At the r2SCAN level, BeO [F-43m, no. 216] shows a mean lattice thermal conductivity at 300 K of 423.4 W/(m K) and a mean lattice thermal conductivity at 300 K with a single isotope of each element of 435.5 W/(m K). Experiment gives BeO (alpha, P63mc) a thermal conductivity of 272 W/(m K) (300 K). According to r2SCAN+SOC, TiTaGaC [P-3m1] (+1.5% biaxial strain in the (0001) plane) has a volume of 14.2 Å³/atom. According to r2SCAN+D3(BJ)-ATM, GaAl2B2N5 [Cm] has a volume of 8.6 Å³/atom. At the PET-OMat-S (machine-learned potential) level, ordered Hf0.5Zr0.5Re2 [F-43m, no. 216] shows a volume of 17.5 Å³/atom. According to PET-MAD-S 1.6 (machine-learned potential), TiSi5C6 [P3m1, no. 156] has a volume of 10.8 Å³/atom. At the HSE06 level, CoPtB2 [Amm2] (on the lattice of CoNiB2) shows a calculated band gap of 0.00 eV. At the r2SCAN level, Ba3SrPt2I2 [Pm, no. 6] shows a formation energy of -1.34 eV/atom. According to PBEsol, Ca2Ni2Ga [C2/m, no. 12] has a volume of 18.7 Å³/atom. At the SevenNet-l3i5 (machine-learned potential) level, PbCl2 [P2_1/m, no. 11] ((100) in-plane biaxial strain of +1.5%, no out-of-plane cell relaxation) shows an energy relative to the unstrained cell of 2.046 meV/atom and a mean in-plane stress, positive in tension of 0.680 GPa. According to HSEsol, BeZn4SeTe4 [Imm2] (+1% biaxial strain in the (100) plane) has a calculated band gap of 2.16 eV. At the WC level, Pd2CuIn [P4/mmm] (on the lattice of Ag2CuIn) shows a density of states within about 0.2 eV of the Fermi level of 0.350 states/eV per atom. At the PBEsol level, Ca2AgSi [Fm-3m, no. 225] shows a formation energy of -0.38 eV/atom. At the PET-OMAD-S (machine-learned potential) level, YScInN3 [P3m1, no. 156] ((0001)-plane biaxial strain: -1%) shows a volume of 12.5 Å³/atom. According to HSE06, SrNi2Si2N [I4/mmm, no. 139] (uniaxially strained by +3% along [100], zero transverse strain) (remark: without LO-TO splitting) has a highest zone-center phonon frequency of 921 cm-1. At the vdW-DF-cx level, Cd2Cu2SiGe [P-6m2, no. 187] shows a density of states within about 0.2 eV of the Fermi level of 0.368 states/eV per atom. At the HSE06 level, BaCdSnO4 [Pmc21] (remark: doubtful: it includes the strain energy of another functional's geometry) shows an energy of mixing from Ba2SnO4 and Cd2SnO4 in the Pbam structure of 18.21 meV/atom.